Calculated properties

At the DFT-HSE06 level, HfTa2W3C6 (P4mm) (remark: doubtful: it includes the strain energy of another functional's geometry) shows a formation energy of -0.27 eV/atom.